First-principles data

| compound | space group | system | theory | remark | result |
|---|---|---|---|---|---|
| TaMoTe₄ | - | Bi replacing Te (Bi(Te)) (site 2 of 4) in a sheet, substitution level 1/24 | HSE | doubtful: it includes the strain energy of another functional's geometry | ΔE_sub 1.16 eV |
| purple plague (gold dialuminide) | - | Zr replacing Al (Zr(Al)), substitution level 1/32 | GGA-PBEsol | doubtful | ΔE_sub 0.45 eV |
| MgCdZn₂Te₄ | Pm | As replacing Te (As(Te)) (next to 1 Cd, 2 Mg and 1 Zn), doped with 6.25% arsenic | DSH | doubtful | net spin magnetisation per cell 1 Bohr magnetons |
| (11-20)-oriented SrCaCu₂P₂ surface | P-3m1 | t_film = 8.0 Å | r²SCAN | - | surface energy 1.08 J/m2 |
| RuCoCu₂Al₆ | P3m1 | neutral Cu vacancy defect (v(Cu)) (next to 8 Al and 3 Ru), 40 atoms per supercell | r²SCAN | - | electronic density of states near the Fermi level (within about 0.4 eV) 0.403 states/eV per atom |
| (110)-oriented Pt₄Pd₅Zn surface | Pmmm | t_film = 4.5 Å | r²SCAN | - | vacuum work function 5.32 eV |
| (110)-oriented Sc₂PdAg surface | Fm-3m | t_film = 7.0 Å | HSE | - | vacuum work function 3.49 eV |
| TiCu4 | Pnma | (001) surface, 19.2 Å film | HSE | doubtful: it includes the strain energy of another functional's geometry | surface energy 1.81 J/m2 |
| ScHfPtPd | F-43m | neutral Sc vacancy, 32-atom cell | HSE | - | electronic density of states near the Fermi level (within about 0.4 eV) 0.517 states/eV per atom |
| HfZr₂Zn₃ | P4/mmm | - | GGA-PBEsol | - | electronic density of states near the Fermi level (within about 0.4 eV) 0.479 states/eV per atom |
| La₃Pt₄Ge₂Si₂ | Immm | neutral La self-interstitial (Laᵢ), 33-atom cell, μ_i = μ_i(pure element) | GGA-PBEsol | - | ΔE_f 2.87 eV |
| CaRh₂ | Fd-3m | neutral Rh vacancy defect (v(Rh)), 24 atoms per supercell | GGA-PBEsol | - | electronic density of states near the Fermi level (within about 0.4 eV) 1.019 states/eV per atom |